HSE06+D3 gives Zr₂SOH₂Br₂ (Pm, no. 6) a reciprocal of the direction-averaged inverse hole effective mass of 0.915 mₑ and an enthalpy of mixing ΔH_mix from the R3m end members ZrSHBr and ZrOHBr of 6.957 meV atom⁻¹.
PBEsol+D3 predicts that Ca₄CuAg₃Te₄F₄ (I4̄2m, no. 121) (remark: doubtful) has a reciprocal of the direction-averaged inverse hole effective mass of 0.440 mₑ.
vdW-DF-cx predicts that barium platinate (BaPtO₃) (C2/m, no. 12) (remark: doubtful) has a reciprocal of the direction-averaged inverse hole effective mass of 1.940 mₑ.
r2SCAN meta-GGA predicts that BaGe₇As₆P₆ (P1̄, no. 2) (remark: doubtful) has a reciprocal of the direction-averaged inverse hole effective mass of 0.426 mₑ.
DFT (PBEsol) gives Sc₃CuAg₂Se₆ (P3̄1m, no. 162) (remark: doubtful: the gap is so narrow that the bands may be inverted) a reciprocal of the direction-averaged inverse hole effective mass of 0.229 mₑ.
r2SCAN meta-GGA predicts that Si₃CO₈ (C2, no. 5) (remark: doubtful) has a reciprocal of the direction-averaged inverse hole effective mass of 5.406 mₑ.
rVV10 gives a 2D sheet of germanium diiodide (GeI₂) (P6₃mc, no. 186) (4 layers thick) a reciprocal of the direction-averaged inverse hole effective mass of 1.937 mₑ.
DFT (PBEsol) gives Cs₂GeI₄ (I4/mmm, no. 139) a reciprocal of the direction-averaged inverse hole effective mass of 0.121 mₑ, a VRH shear modulus G of 6.08 GPa, an E_VRH of 16.02 GPa, an elastic stiffness constant C11 of 36.07 GPa and an elastic stiffness constant C12 of 4.74 GPa.
revTPSS predicts that BaCa₃Pd₂O₆ (C2, no. 5) has a reciprocal of the direction-averaged inverse hole effective mass of 1.742 mₑ.
HLE17 gives MgPbSSe (P2/m, no. 10) a reciprocal of the direction-averaged inverse hole effective mass of 0.386 mₑ.
DFT (PBEsol) predicts that TiSiC₂ (R3m, no. 160) (remark: doubtful) has a reciprocal of the direction-averaged inverse hole effective mass of 1.744 mₑ.
r2SCAN meta-GGA gives Pb5STeSe3 (Imm2) a reciprocal of the direction-averaged inverse hole effective mass of 0.133 mₑ.